Computed values

A (110)-oriented film of LiAg (ca. 13 Å thick, outermost lithium exchanged for titanium) was studied in r2SCAN (remark: doubtful), where its DOS within ~0.2 eV of EF equals 0.690 states/eV per atom. Sr₃Zn₄Sb₄ in Immm, No. 71 was studied in PBEsol, where its enthalpy of formation equals -0.5 eV atom⁻¹.